DFT results

1. Al(CH3CH(CH2)CH3)(iPr-amd) adsorbed on Al/Co-terminated CoAl(110), iPr-amd: N,N'-diisopropylacetamidinate: RPBE//rev-vdW-DF2 (remark: the same calculation in rev-vdW-DF2 missed its lab check) E_form using solid Al and CH4, NH3 and H2 gases as references 10.61 eV
2. hydrogen adatom on chlorine-precovered rhodium (111) (7.0 × 10¹⁴ Cl atoms/cm²), supercell area of 1.01 nm²: optB88-vdW//rev-vdW-DF2 (remark: the same calculation in rev-vdW-DF2 missed its lab check on clean surfaces) formation energy w.r.t. H2 gas -0.18 eV, ΔΔE_ads vs. clean surface (positive = weaker binding) 0.28 eV